- beta-SiC, Vac_C defect, spin-polarized, total moment 1 μB at charge state +1 and 0 μB at charge state 0: HSE06 + one-dimensional multiphonon theory (remark: such values missed their lab check badly, and real capture can be far faster) direct multiphonon capture cross-section at 300 K (hole capture at charge 0) 3.9e-19 cm², direct multiphonon capture cross-section at 150 K (hole capture at charge 0) 1.6e-19 cm², direct multiphonon capture cross-section at 450 K (hole capture at charge 0) 1.2e-18 cm², direct multiphonon capture coefficient at 300 K (hole capture at charge 0) 3.5e-12 cm³/s, activation energy of the capture cross-section near 300 K (hole capture at charge 0) 0.06 eV